First-principles data

Compound  Space group  System  Method  Cell volume per atom [Å3/atom]
trigonal Pb<sub>2</sub>In<sub>2</sub>S<sub>3</sub>Po<sub>2</sub>  P-3m1, no. 164  +1.6% biaxial strain in the (0001) plane  r2SCAN+rVV10  28.8